DFT results

| crystal | space group | method | net spin moment [Bohr magnetons per atom] |
|---|---|---|---|
| Mn2Fe6O11 | P1 | r2SCAN+U | 0.00 |